Computed values

Formula & Symmetry & Case & Method & Result \\
\hline
MnCoSi2 & P21 & interstitial H & r²SCAN & binding energy of one added H atom -0.60 eV; volume that one added H atom takes up 1.5 Å³; change of the cell's net moment with one H atom added -1.04 μB; net moment lost on adding one H atom 1.04 μB \\
cubic nickel diphosphide & - & H interstitial defect & r²SCAN & binding energy of one added H atom -0.98 eV; volume that one added H atom takes up 5.8 Å³ \\
ScPt4Al & Cmcm & interstitial H & r²SCAN & binding energy of one added H atom -0.40 eV; volume that one added H atom takes up 3.3 Å³; change of the cell's net moment with one H atom added 0.00 μB \\
Ni16GaSi31 & R3m & interstitial H & r²SCAN & binding energy of one added H atom -1.00 eV; volume that one added H atom takes up 5.7 Å³; change of the cell's net moment with one H atom added 0.00 μB \\
HfMoB4 & Immm, #71 & H interstitial defect & r²SCAN & binding energy of one added H atom -2.14 eV; volume that one added H atom takes up 3.0 Å³; change of the cell's net moment with one H atom added 0.00 μB \\
TiTaCN & P4/mmm, #123 & H interstitial defect & r²SCAN & binding energy of one added H atom -2.16 eV; volume that one added H atom takes up 3.7 Å³; change of the cell's net moment with one H atom added 0.00 μB \\
Mo3Ge2Si4 & Fmmm, #69 & H interstitial defect & r²SCAN & binding energy of one added H atom -1.24 eV; volume that one added H atom takes up 3.6 Å³; change of the cell's net moment with one H atom added 0.00 μB \\
ScCu2Si2 & I4/mmm, #139 & H interstitial defect & r²SCAN & binding energy of one added H atom -0.90 eV; volume that one added H atom takes up 2.3 Å³; change of the cell's net moment with one H atom added 0.00 μB \\